DFT results

At the DD-r2SCAN level, an O vacancy (VO) in hafnium zirconate (space group Pc) (ordered alloy, lowest-energy configuration for each charge state) (remark: not checked against measurements) shows a ΔV_rel (q = +1, E_F = E_V) of -1.0 Å^3 and a relaxation volume at charge +1, Fermi level at the bottom of the conduction band of 1.1 Å^3. According to HSE, interstitial Li (Li_i) in m-hafnium(IV) oxide (lowest-energy configuration for each charge state) (remark: not checked against measurements) has a ΔV_rel (q = +1, E_F = E_V) of 2.6 Å^3, a relaxation volume at charge +1, Fermi level at the bottom of the conduction band of 2.6 Å^3, a dΔE_f/dε for (001) in-plane biaxial strain (positive in tension), q = +1, ε_F = 0 at the VBM of -27 meV/% and a strain derivative of the defect formation energy under uniaxial tension along [100], charge state +1, Fermi level at the VBM of -4 meV/%. At the r²SCAN level, an Al–B defect pair (AlSi–BSi) in elemental silicon (lowest-energy configuration for each charge state) shows a relaxation volume in charge state 0 of -11.5 Å^3, a slope of the defect formation energy versus biaxial strain in the (001) plane (tensile positive) for charge state 0 of 88 meV/%, a rate of change of the formation energy with uniaxial-stress tensile strain along [110], q = 0, lowest value over orientations of -3 meV/% and a strain derivative of the defect formation energy for uniaxial stress along [110] (tensile strain positive), charge state 0, maximum over defect orientations of 85 meV/%. At the RPBE level, Mg on Cu's site in θ-CuAl2 (space group I4/mcm) (remark: not checked against measurements) shows an Ω_rel of 13.1 Å^3, a strain derivative of the formation energy under tensile biaxial strain in the (001) plane of -89 meV/% and a strain derivative of the defect formation energy under uniaxial tension along [100] of -29 meV/%.